Calculated properties

We ran LAK on bismuth substituting for tellurium (site 1 of 4) in a sheet of SSb2Te2 (site fraction 1/8) (remark: doubtful) and found that its workfunction is 5.03 eV.
We ran PBEsol on AgCuIn8Ni2(110) (space group P422) (d_slab = 13.9 Å) and found that its workfunction is 4.46 eV.
When AlAuScZn(110) (space group F-43m) (d_slab = 6.8 Å) is calculated with MGGAC, the workfunction is 4.19 eV.
We ran SCAN on As2Nb(100) (space group C2/m) (d_slab = 8.1 Å) and found that its workfunction is 4.75 eV.
When CuMg4Zn(100) (space group I422) (d_slab = 6.5 Å) is calculated with HSE06, the workfunction is 3.36 eV.
We ran HISS on O6ScSr2Zr(010) (space group P21/c) (d_slab = 8.7 Å) and found that its workfunction is 7.41 eV.
When PtSn6Sr2(0001) (space group P-3m1) (d_slab = 12.0 Å) is calculated with v2-sregTM, the workfunction is 4.30 eV.
We ran HSE12s on the (11-20) surface of Ti4AlSnC2 (space group P-6m2) (7.7 Å film) and found that its workfunction is 3.47 eV.
When a 2D sheet of Bi2Eu3F4S4 (space group I4/mmm) (layer count 2) is calculated with BEEF-vdW, the workfunction is 3.44 eV.
When a (100) film of BaCaZn (about 14 Å thick (on the ordered crystal's own axes)) is calculated with HSE06, the workfunction is 2.73 eV.
When a sheet of Pd3NiSe8 (space group C2/m) (2 layers) is calculated with HSE06+D3(BJ), the workfunction is 5.06 eV.
We ran PBEsol on the (101) surface of CrRu5Si4 (space group P4/mmm) (8.5 Å film) (remark: not the ground state) and found that its workfunction is 4.58 eV.
We ran r2SCAN+D3(BJ) on the (100) surface of MgIr8 (space group I4/mmm) (8.2 Å film) and found that its workfunction is 4.83 eV.
When the (101) surface of CuGa2Te4 (space group I-42m) (15.5 Å film) is calculated with r2SCAN, the workfunction is 5.34 eV.
When Mo2Ta3W(100) (space group Cmmm) (d_slab = 6.9 Å) is calculated with HSE06, the workfunction is 4.92 eV.
We ran r2SCAN on RhV4(001) (space group C2/m) (d_slab = 13.1 Å) and found that its workfunction is 3.89 eV.
When V2W(10-10) (space group P-3m1) (d_slab = 14.7 Å) is calculated with HSEsol, the workfunction is 3.96 eV.
We ran r2SCAN on In2MgSr3(110) (space group P4/mmm) (d_slab = 11.5 Å) and found that its workfunction is 2.82 eV.
We ran HSE06 on a thin (001)-oriented layer of Ir2Rh (with a thickness of about 11 Å) and found that its workfunction is 5.46 eV.
When a 2D sheet of ordered Zr0.75Ti0.25Te2 (space group R-3m) (1L) is calculated with r2SCAN+D3(BJ), the workfunction is 5.00 eV.
We ran HSE06 on C4NZr5(010) (space group Immm) (d_slab = 4.6 Å) and found that its workfunction is 2.56 eV.
We ran rev-vdW-DF2 on the (010) surface of CuGe2P3 (space group Imm2) (11.3 Å film) and found that its workfunction is 4.98 eV.
We ran LDA on Co2In4Sc5(100) (space group Pbam) (d_slab = 3.7 Å) (remark: doubtful) and found that its workfunction is 3.42 eV.
We ran r2SCAN on a (110) film of MgZrPd2 (about 9 Å thick, with Zn for the outermost Mg) and found that its workfunction is 4.08 eV.